Compound & Space group & Case & Functional & Remark & Result \\
\hline
tetragonal Fe$_6$PtPdNi$_2$ & P4mm & (110) facet, 5.6 Å thick film & HSEsol & - & DOS within ~0.2 eV of E$_F$ 0.341 states/eV per atom; largest on-site spin moment 3.533 μB \\
YNi$_2$Zn$_4$ & - & slab model of the (100) surface, ~10 Å thick, indexed on the ordered crystal's axes & PBEsol & - & calculated energy band gap 0.00 eV \\
MoVS$_4$ & - & neutral S-site vacancy ($\mathrm{v_{S}}$) (next to 2 Mo and 1 V) in a sheet, 36-atom cell, chemical potentials of the pure elements & r²SCAN+SOC & - & formation energy E$_f$ 2.38 eV \\
tetragonal Pt$_2$CuZn & P4/mmm & substitutional Al impurity at the Zn site ($\mathrm{Al_{Zn}}$), sublattice concentration 1/8 & r2SCAN & doubtful: the average over energy may be far from the value at the Fermi level itself, and can even change the other way & DOS within ~0.4 eV of E$_F$ 0.472 states/eV per atom \\
tetragonal TiCrN & P4/nmm & neutral antisite Ti on the Cr sublattice ($\mathrm{Ti_{Cr}}$), 24-atom cell, chemical potentials of the pure elements & r2SCAN & - & formation energy E$_f$ -0.26 eV \\
tetragonal LaSc$_3$Zn$_4$ & P4/mmm & substitutional Hf impurity at the Sc site ($\mathrm{Hf_{Sc}}$) (site 2 of 3), sublattice concentration 1/12 & PBEsol & - & energy of substitution 0.68 eV \\
MgRhSb & F-43m & Ca substituting for Mg, 1 in 8 & r²SCAN+D3(BJ) & - & DOS within ~0.4 eV of E$_F$ 0.568 states/eV per atom \\
tetragonal ZnSnBi$_2$ & I$\bar{4}$2d & (110) facet, 6.9 Å thick film & r²SCAN+SOC & - & E$_{vac}$ − E$_F$ 4.34 eV \\
hexagonal Mg$_3$Pd$_2$AuGa$_3$ & P$\bar{6}$2m & neutral antisite Mg on the Pd sublattice ($\mathrm{Mg_{Pd}}$), 27-site supercell & r2SCAN & doubtful & DOS within ~0.4 eV of E$_F$ 0.280 states/eV per atom \\
MoMn2Ga & Fm-3m & - & MACE-MPA-0 (machine-learned potential) & without LO-TO splitting & highest-frequency Γ mode without LO–TO splitting 252 cm^-1 \\
tetragonal Fe$_2$NiAl$_3$ & P4/mmm & substitutional Sn impurity at the Al site ($\mathrm{Sn_{Al}}$) (next to 6 Al, 4 Fe and 4 Ni), sublattice concentration 1/12 & PBEsol & - & DOS within ~0.4 eV of E$_F$ 0.801 states/eV per atom; spin polarization near E$_F$ -30.63 %; total magnetization of the cell 2.892 μB; largest on-site spin moment 0.433 μB \\
monoclinic Zr$_4$Ni$_8$AlGaSb$_2$ & C2/m & - & r2SCAN & - & mean nearest-neighbour (NN) distance of gallium for a coordination number of 6 2.480 Å; mean nearest-neighbour (NN) distance of aluminum for a coordination number of 6 2.472 Å \\
LiC6 & P6/mmm & (10-10) surface, 3.7 Å film & r2SCAN & - & avg. NN distance r$_{NN}$ 1.464 Å; film thickness t from the outermost nuclear positions 2.352 Å; shortest interatomic distance 1.284 Å \\
orthorhombic Ta$_2$Ni$_2$GeSi & Pmc2$_1$ & substitutional As impurity at the Si site ($\mathrm{As_{Si}}$), sublattice concentration 1/4 & optPBE-vdW & doubtful: it includes the strain energy of another functional's geometry & energy of substitution 0.70 eV \\
orthorhombic RuCoAl & Cmcm & (001) facet, 4.2 Å thick film & PBEsol & - & γ$_{surf}$ 2.07 J m-2 \\
orthorhombic NiSi & Pnma & (001) facet, 5.5 Å thick film & r2SCAN & - & avg. NN distance r$_{NN}$ 2.224 Å; film thickness t from the outermost nuclear positions 3.926 Å; shortest interatomic distance 2.196 Å \\